First-principles data

Formula & Space group & Case & Theory & Spread of the adsorption energy of OOH over BEEF-vdW's ensemble [eV] \\
\hline
RhBi3 & Im-3 & (100) surface, slab: large & the study of adsorption in BEEF-vdW (on RPBE's structures) & 0.41 \\